First-principles data

When Ag2CO3 (C2/c, no. 15) is calculated with r²SCAN+rVV10, the hole effective mass along the b axis is 0.86 m0 and the [101] hole mass is 0.91 m0.

When TiCuSi2 (P4/nmm, no. 129) is calculated with r2SCAN meta-GGA, the principal EFG component Vzz at the Ti site is -0.69 ×10²¹ V/m², the asymmetry parameter η of the Ti EFG tensor is 0.00, the magnitude of CQ(Ti) is 4.10 MHz, the max. NQR freq. (Ti) is 0.879 MHz, the principal EFG component Vzz at the Cu site is 0.70 ×10²¹ V/m² and the asymmetry parameter η of the Cu EFG tensor is 0.00.

When LiMgPtAl (F-43m, no. 216) is calculated with r2SCAN meta-GGA, the DOS at EF with SOC is 0.31 per eV per atom and the cohesive energy including spin-orbit coupling is 3.77 eV atom⁻¹.

When C17H16O3S (P-1, no. 2) is calculated with r²SCAN+rVV10, the number of 3p electrons per sulfur atom in filled states is 1.7 and the occupied S 3p band center relative to the valence band maximum is -7.71 eV.